amorphous Si$_3$N$_4$ film surface with NH$_2$ and NH site densities of 4.3 and 4.3 nm⁻², respectively, reaction N-H* + Ta(NtBu)(NMe2)3 → N-Ta(NtBu)(NMe2)2* + HNMe2 (Ta(NtBu)(NMe2)3 = (tert-butylimido)tris(dimethylamido)tantalum), 1.16 nm² supercell, gas pressure 10 Pa
functional: transition-state theory on r2SCAN+rVV10
remark: this method missed its lab check on sticking probabilities; crowded by its periodic images; its edge-sharing tetrahedra may be unusually reactive; one patch of a glass that a learned potential made; the slab has a lower form
E$_a$(from adsorbed state, 250 °C) in the Arrhenius rate law: 0.45 eV
log10 of the prefactor of the reaction from the adsorbed state in s⁻¹ at 250 °C: 11.1
decadic logarithm of the rate coefficient in s⁻¹ for reaction out of the adsorbed state at 250 °C: 6.7
log10 k$_r$ (reverse reaction, k$_r$ in s⁻¹) at 250 °C: 6.8
log10 of the reactive sticking coefficient at 250 °C: -2.5

Au substitutional at the Se site of freestanding single-layer InSe
functional: r2SCAN+rVV10
most stable charge state for E$_F$ at midgap: 1 e

interstitial C at the asymmetric 53° grain boundary (12 -10 -2 3)/(-4 -6 10 13) in hcp Ru, site ranked 77 of 123 from the most stable by a learned potential, 0.77 solute atoms per nm²
functional: r2SCAN + Landauer transport
remark: this method missed its lab check on pure metals' clean boundaries
solute-induced increase in specific grain boundary resistance: 0.039 fΩ m²
resistance–area product (RA): 0.826 fΩ m²
averaged electron reflection probability from the (12 -10 -2 3)-oriented grain: 53.2 %
averaged electron reflection probability from the (-4 -6 10 13)-oriented grain: 60.2 %
Landauer conductance per unit area: 0.6866 ×10¹⁵ S/m²

Ia-3 phase of In$_2$O$_3$ in which hydrogen substitutes for 4.17% of the oxygen atoms (1.9×10²¹ dopants per cm³), regularly spaced neutral dopants, constrained to the pristine r2SCAN cell, no SO coupling
functional: LAK on r2SCAN geometries
remark: not checked against measurements
host-core-aligned shift of the valence band maximum (VBM) with doping: -0.047 eV
VBM spectral weight: 94 %
H-projected weight of the valence-band edge: 0.2 %
E$_C$(doped) − E$_C$(undoped) with the host cores aligned: 0.415 eV
remaining spectral weight at the bottom of the conduction band: 87 %
atom-projected weight of H at the conduction band edge E$_C$: 4.9 %

H-covered Si0.75Ge0.25(001)-2×1, strained to the lattice of Si (−1.0%), reaction Si2H6(g) + H* → SiH3* + SiH4(g) (exchange with a surface group; the molecule's Si atom gives one of its own H atoms to the leaving group, and takes the surface's) at a surface Si atom, 2.36 nm² cell
functional: r2SCAN+rVV10
remark: one random arrangement of the alloy
lower bound on the size of the imaginary frequency along the reaction coordinate at the TS: 39 1/cm

hydroxylated m-HfO$_2$($\bar{1}$11) (2.3 terminal OH nm⁻², 2.3 bridging OH nm⁻²), reaction O-H* + Hf(NEtMe)4 → O-Hf(NEtMe)3* + HNEtMe (first ligand exchange), 1.31 nm² supercell
functional: transition-state theory on ωB97M-V//r2SCAN+rVV10
remark: r2SCAN+rVV10 missed its lab check on barriers; a lower path may exist
common logarithm of the rate constant in s⁻¹ for the adsorbed reactant to cross the barrier at 100 °C: 10.1
common logarithm of the rate constant in s⁻¹ for the adsorbed reactant to cross the barrier at 200 °C: 10.6
common logarithm of the rate constant in s⁻¹ for the adsorbed reactant to cross the barrier at 300 °C: 11.0
common logarithm of the rate constant in s⁻¹ for the adsorbed reactant to cross the barrier at 400 °C: 11.3

S at the coincidence-site interface formed by Cu(111) and 3C-SiC($\bar{1}$$\bar{1}$$\bar{1}$) with C termination, interfacial solute density of one atom per 0.72 nm², 13:9 surface cells in coincidence at 13.9°, SiC side strained by -1.4% and -1.4%
functional: DFT-r2SCAN
remark: not checked against measurements; an idealized interface, with no sites tried inside the SiC; includes a transfer of charge that parted faces wouldn't have
solute segregation energy to the free SiC fracture surface relative to a substitutional site in bulk Cu (negative if bound): -1.54 eV

dissociation step Al(N(CH$_3$)$_2$)2Cl(ad) → Al(N(CH$_3$)$_2$)2(ad) + Cl(ad) on the Al/Co-terminated CoAl(110) slab
functional: optB88-vdW//rev-vdW-DF2
remark: this method puts whole depositions too far uphill
reaction energy for separately adsorbed reactants and products: 0.18 eV

CH$_2$C(N)NH$_2$* → CH$_2$C(N)NH* + H* on Ni/Si-terminated NiSi(111)
functional: r2SCAN+rVV10//rev-vdW-DF2
remark: the same calculation in rev-vdW-DF2 missed its lab check; the surface itself rearranges
activation barrier relative to the adsorbed reactant: 1.05 eV

Si(111) with one H on each top Si atom, etch step (*Si)SiF3 + F(g) → *Si• + SiF4(g) (F• breaking the last Si-Si back bond; once the site has reacted with 2 HF), 1.15 nm² supercell
functional: r2SCAN+rVV10
remark: this method missed its lab check on barriers; no saddle was found; semilocal DFT tends to lower or remove radicals' barriers
activation energy from the initial state: 0.00 eV

dissociative (e,2e) reaction of gas-phase CHF$_2$CN leading to neutral CF$_2$CN and the H⁺ ion, parent molecule: difluoroacetonitrile
functional: r2SCAN-D4//ωB97X-D3(BJ)
thermochemical onset at 0 K: 17.35 eV

isolated Li⁰–Cu⁰ atom pair, state: lowest found, energy reference: free atoms
functional: scalar-relativistic LDA
remark: not checked against measurements
interaction energy at a separation of 0.7 Å: 62.29 eV
interaction energy at a separation of 0.8 Å: 36.11 eV
interaction energy at a separation of 0.9 Å: 21.16 eV
interaction energy at a separation of 1 Å: 12.54 eV
interaction energy at a separation of 1.1 Å: 7.413 eV
interaction energy at a separation of 1.2 Å: 4.220 eV

bixbyite In2O3 [Ia-3], La on In's site, C2-symmetric In site, neutral, 1e20 defects/cm³, 300 K, relaxation-time approximation
functional: r2SCAN + T-matrix and Boltzmann transport
remark: this method missed its lab check
frequency up to which the spectral thermal conductivity integrates to 50% of κ$_{lat}$: 1.4 THz
phonon mean free path (MFP) at which cumulative κ reaches 50% of the total: 110 nm

Al$_3$YN$_4$ [Cm, No. 8], zirconium replacing aluminum (Zr$_{Al}$), atomically ordered alloy, substitution at the 2a Wyckoff site, 4 neighbouring N atoms, average site–N distance 1.95 Å
functional: DFT-HSE06
remark: a further charge may be stable; this method missed its lab check
most positive thermodynamically stable charge state: 1 e
lowest charge state that is stable: 0.00 e

OH-terminated amorphous InGaZnO$_4$ (6.9 OH nm⁻²), C atom (in C4H10Al; bonded to 2 H, C and Al; C-C 1.53 Å, C-Al 1.97 Å) of reacted AlEt3 (split into C4H10Al (on O) and C2H5 (on Ga)), adsorption density 0.86 nm⁻²
functional: r2SCAN ΔSCF on r2SCAN+rVV10 geometries
remark: not checked against measurements; one small patch, and a learned potential made the glass; the surface is metastable, as it has a lower form; other products may be lower
C 1s BE shift from C bound to 2 H, C and Al in gas-phase TEAl: -1.03 eV
initial-state part of the C 1s shift (relative to C bonded to 2 H, C and Al in gaseous AlEt3): -0.13 eV
final-state (screening) part of the C 1s shift (relative to C bonded to 2 H, C and Al in gaseous AlEt3): -0.90 eV

amorphous SiO$_2$ surface with an OH density of 4.1 nm⁻², Mo(CO)6 adsorbed on a full inhibitor layer of 2,2,6,6-tetramethyl-3,5-heptanedione (enol) (bound by Hthd + OH* → C11H19O2* + H2O; 1.4 per nm²), 1.45 nm² supercell, gas pressure 10 Pa
functional: transition-state theory on rev-vdW-DF2//r2SCAN+rVV10
remark: not checked against measurements; one patch of a glass that a learned potential made; the reference layer relaxed to a lower form; the slab has a lower form; with estimated vibrations
lg θ$_{eq}$ for molecular adsorption at 250 °C, with no reactions considered: -9.1